Calculated properties

[r²SCAN+U] LiNiPdF₆ (P4₂nm): formation energy per atom = -2.14 eV atom⁻¹
[r2SCAN] ordered Hf₄.₅Ti₀.₅In (P4/mmm): formation energy per atom = -0.10 eV atom⁻¹
[r2SCAN] Na₃Cu₃P₂ (R3̄m): formation energy per atom = -0.41 eV atom⁻¹
[r2SCAN] MnTi₂S₄ (R3m): formation energy per atom = -1.45 eV atom⁻¹
[r2SCAN] MoMnPt₆ (P4/mmm): formation energy per atom = -0.40 eV atom⁻¹
[r2SCAN] CaPd₄Ga₈ (I4/mmm): formation energy per atom = -0.52 eV atom⁻¹
[r²SCAN+rVV10] Fr₄O₅At (I4): formation energy per atom = -1.19 eV atom⁻¹
[r2SCAN] VRh₄CuGa₂ (P4/mmm): formation energy per atom = -0.56 eV atom⁻¹
[r2SCAN] CaLaZnSi3 (Fmmm): formation energy per atom = -0.63 eV atom⁻¹
[r2SCAN] TbSnGe (Cmcm): formation energy per atom = -0.70 eV atom⁻¹
[r²SCAN+rVV10] Rb₂NpBr₄Cl₂ (C2/m): formation energy per atom = -2.02 eV atom⁻¹
[r2SCAN] NiTeSe₂ (P1): formation energy per atom = -0.14 eV atom⁻¹
[r2SCAN] ScZrGa₂ (Amm2): formation energy per atom = -0.69 eV atom⁻¹
[r2SCAN] RbNpTaO₆ (Imma): formation energy per atom = -2.94 eV atom⁻¹
[r2SCAN] Sr3U2PuN6 (C2/m): formation energy per atom = -1.42 eV atom⁻¹
[r2SCAN] ScRuRhAl (F-43m): formation energy per atom = -0.90 eV atom⁻¹